Computed values

Q: What does r2SCAN meta-GGA give for Dy2InGe2 [P4/mbm, #127]?
A: The Bader volume averaged over Dy sites is 17.9 Å³, the Bader volume averaged over In sites is 26.7 Å³ and the Bader volume averaged over Ge sites is 25.0 Å³.

Q: What does r2SCAN+rVV10 give for Cu3ScTe4 [P-43m, #215]?
A: The Bader volume averaged over Cu sites is 16.8 Å³, the Bader volume averaged over Sc sites is 11.3 Å³ and the Bader volume averaged over Te sites is 35.1 Å³.

Task: estimate the r2SCAN meta-GGA result for Co3Ni4Rh2 [C2/m, #12].
Answer: Bader volume averaged over Co sites 10.4 Å³, Bader volume averaged over Ni sites 10.7 Å³ and Bader volume averaged over Rh sites 14.7 Å³

Q: What does r2SCAN meta-GGA give for La3Ni2Ge3 [Cmcm, #63]?
A: The Bader volume averaged over La sites is 23.0 Å³, the Bader volume averaged over Ni sites is 18.0 Å³ and the Bader volume averaged over Ge sites is 25.4 Å³.

Q: What does r2SCAN meta-GGA give for BaNi9As5 [P63/mmc, #194]?
A: The Bader volume averaged over Ba sites is 25.0 Å³, the Bader volume averaged over Ni sites is 12.0 Å³ and the Bader volume averaged over As sites is 17.1 Å³.

Task: estimate the r2SCAN+rVV10 result for La8NTe3S3 [R-3m, #166].
Answer: Bader volume averaged over La sites 26.9 Å³, Bader volume averaged over N sites 17.2 Å³, Bader volume averaged over Te sites 43.3 Å³ and Bader volume averaged over S sites 29.9 Å³

Q: What does r2SCAN+rVV10 give for SrLa2Bi9 [P4/mmm, #123]?
A: The Bader volume averaged over Sr sites is 19.7 Å³, the Bader volume averaged over La sites is 24.0 Å³ and the Bader volume averaged over Bi sites is 33.9 Å³.

Task: estimate the r2SCAN+rVV10 result for Ra2IBrF2 [P4mm, #99].
Answer: Bader volume averaged over Ra sites 28.8 Å³, Bader volume averaged over I sites 47.0 Å³, Bader volume averaged over Br sites 39.5 Å³ and Bader volume averaged over F sites 14.9 Å³

Q: What does r2SCAN meta-GGA give for LaNi2B [P6222, #180]?
A: The Bader volume averaged over La sites is 19.3 Å³, the Bader volume averaged over Ni sites is 13.6 Å³ and the Bader volume averaged over B sites is 11.0 Å³.

Task: estimate the r2SCAN meta-GGA result for AcAlF6 [R-3m, #166].
Answer: Bader volume averaged over Al sites 3.0 Å³, Bader volume averaged over Ac sites 19.8 Å³ and Bader volume averaged over F sites 12.5 Å³

Task: estimate the r2SCAN meta-GGA result for Ca3PtSi3 [C2/m].
Answer: Bader volume averaged over Ca sites 14.1 Å³, Bader volume averaged over Pt sites 27.7 Å³ and Bader volume averaged over Si sites 26.8 Å³

Q: What does r2SCAN meta-GGA give for Ho2ReB6 [Pbam]?
A: The Bader volume averaged over Ho sites is 13.2 Å³, the Bader volume averaged over Re sites is 15.3 Å³ and the Bader volume averaged over B sites is 9.1 Å³.

Task: estimate the r2SCAN+rVV10 result for Cs6Au2IBr3 [C2/m, #12].
Answer: Bader volume averaged over Cs sites 41.1 Å³, Bader volume averaged over Au sites 52.8 Å³, Bader volume averaged over I sites 60.8 Å³ and Bader volume averaged over Br sites 48.7 Å³

Q: What does r2SCAN meta-GGA give for YMn2Ga4 [I4/mmm, #139]?
A: The Bader volume averaged over Y sites is 15.3 Å³, the Bader volume averaged over Mn sites is 13.7 Å³ and the Bader volume averaged over Ga sites is 18.4 Å³.

Task: estimate the r2SCAN meta-GGA result for SrAu2InGa [P4/nmm, #129].
Answer: Bader volume averaged over Sr sites 20.0 Å³, Bader volume averaged over Au sites 28.4 Å³, Bader volume averaged over In sites 22.1 Å³ and Bader volume averaged over Ga sites 17.8 Å³

Task: estimate the r2SCAN meta-GGA result for MgAg8Ga4 [C2/m, #12].
Answer: Bader volume averaged over Mg sites 6.0 Å³, Bader volume averaged over Ag sites 18.6 Å³ and Bader volume averaged over Ga sites 16.6 Å³

Task: estimate the r2SCAN+U+rVV10 result for Fe2HCl6 [P-1, #2].
Answer: Bader volume averaged over Fe sites 12.6 Å³, Bader volume averaged over H sites 3.4 Å³ and Bader volume averaged over Cl sites 31.4 Å³

Q: What does r2SCAN meta-GGA give for Ca3Pd2Ga2 [Pbcm]?
A: The Bader volume averaged over Ca sites is 15.1 Å³, the Bader volume averaged over Pd sites is 28.4 Å³ and the Bader volume averaged over Ga sites is 28.0 Å³.

Task: estimate the r2SCAN+rVV10 result for Cr2ZrO8 [P-3m1, #164].
Answer: Bader volume averaged over Cr sites 7.0 Å³, Bader volume averaged over Zr sites 10.2 Å³ and Bader volume averaged over O sites 15.8 Å³

Q: What does r2SCAN+rVV10 give for Na2In2SnSe6 [C2/m]?
A: The Bader volume averaged over Na sites is 9.7 Å³, the Bader volume averaged over In sites is 16.5 Å³, the Bader volume averaged over Sn sites is 16.6 Å³ and the Bader volume averaged over Se sites is 35.0 Å³.

Q: What does r2SCAN meta-GGA give for FeCo2RhN [P4/mmm, #123]?
A: The Bader volume averaged over Fe sites is 9.5 Å³, the Bader volume averaged over Co sites is 9.9 Å³, the Bader volume averaged over Rh sites is 16.9 Å³ and the Bader volume averaged over N sites is 8.1 Å³.

Q: What does r2SCAN meta-GGA give for Sc2RhIr [P4/mmm]?
A: The Bader volume averaged over Sc sites is 9.7 Å³, the Bader volume averaged over Rh sites is 22.0 Å³ and the Bader volume averaged over Ir sites is 24.8 Å³.

Q: What does r2SCAN meta-GGA give for Co4Zn5 [I4/mmm, #139]?
A: The Bader volume averaged over Co sites is 12.2 Å³ and the Bader volume averaged over Zn sites is 12.3 Å³.

Q: What does r2SCAN+rVV10 give for Tl5LaSe4 [C2/m, #12]?
A: The Bader volume averaged over Tl sites is 31.6 Å³, the Bader volume averaged over La sites is 22.1 Å³ and the Bader volume averaged over Se sites is 33.8 Å³.

Task: estimate the r2SCAN+rVV10 result for C14H13BrCl2N2O2PtS [P-1, #2].
Answer: Bader volume averaged over N sites 13.7 Å³, Bader volume averaged over H sites 6.4 Å³, Bader volume averaged over Pt sites 22.1 Å³, Bader volume averaged over C sites 9.9 Å³, Bader volume averaged over O sites 15.8 Å³ and Bader volume averaged over S sites 10.2 Å³

Q: What does r2SCAN meta-GGA give for TiFeRuGa [I-4m2]?
A: The Bader volume averaged over Ti sites is 9.3 Å³, the Bader volume averaged over Fe sites is 13.1 Å³, the Bader volume averaged over Ru sites is 18.4 Å³ and the Bader volume averaged over Ga sites is 12.7 Å³.

Q: What does r2SCAN meta-GGA give for Y3Rh2PtIn3 [P-62m]?
A: The Bader volume averaged over Y sites is 15.7 Å³, the Bader volume averaged over Rh sites is 27.1 Å³, the Bader volume averaged over Pt sites is 25.5 Å³ and the Bader volume averaged over In sites is 21.9 Å³.

Task: estimate the r2SCAN meta-GGA result for PtZnAl4 [I41/amd].
Answer: Bader volume averaged over Pt sites 39.2 Å³, Bader volume averaged over Zn sites 28.4 Å³ and Bader volume averaged over Al sites 8.9 Å³

Q: What does r2SCAN meta-GGA give for TaNi3Pd2 [Cmmm, #65]?
A: The Bader volume averaged over Ta sites is 12.4 Å³, the Bader volume averaged over Ni sites is 11.6 Å³ and the Bader volume averaged over Pd sites is 15.5 Å³.

Q: What does r2SCAN+U give for Ni2MnF6 [P-31m, #162]?
A: The Bader volume averaged over Ni sites is 8.7 Å³, the Bader volume averaged over Mn sites is 10.1 Å³ and the Bader volume averaged over F sites is 12.9 Å³.

Q: What does r2SCAN+rVV10 give for In4GeSe4 [Pa-3, #205]?
A: The Bader volume averaged over In sites is 21.9 Å³, the Bader volume averaged over Ge sites is 28.0 Å³ and the Bader volume averaged over Se sites is 33.1 Å³.

Q: What does r2SCAN meta-GGA give for yttrium pentaborate [P21/c, #14]?
A: The Bader volume averaged over Y sites is 12.7 Å³, the Bader volume averaged over B sites is 1.3 Å³ and the Bader volume averaged over O sites is 13.2 Å³.